Simulation summary

Formula & Space group & Theory & Result \\
\hline
Zr$_2$I$_3$Br$_3$ & P-62m, #189 & r2SCAN+rVV10 & Zr 4d orbital occupancy per atom 2.8; I 5p orbital occupancy per atom 5.2; centroid of the occupied I 5p PDOS (E$_{VBM}$ = 0) -3.75 eV; Br 4p orbital occupancy per atom 5.3; centroid of the occupied Br 4p PDOS (E$_{VBM}$ = 0) -4.80 eV \\
PbNa$_2$P$_2$O$_7$ & P-1, #2 & r2SCAN shifted to the HSE06 gap & refractive index (589 nm, 25° from c) 1.73; refractive index for 589 nm light polarised at an angle of 26° to the a-axis 1.74; refractive index at 589 nm for light polarized at 41° to b 1.75 \\
CuPd$_2$Ca$_3$ & Pnma, #62 & r2SCAN & formation enthalpy -0.5 eV/atom \\
AgDyRaTe$_3$ & Cmcm, #63 & r2SCAN+rVV10 & electron band mass 0.53 mₑ \\